{"compound": "α-GeTe", "system": "O substitutional on Te", "method": "DD-RSH-CAM", "remark": "this charge state isn't settled", "shortest O–Ge separation, defect charge 0 [Å]": 1.83, "off-centre displacement of the O atom at charge 0 [Å]": 0.86, "shortest O–Ge separation, defect charge -2 [Å]": 1.86, "off-centre displacement of the O atom at charge -2 [Å]": 1.18}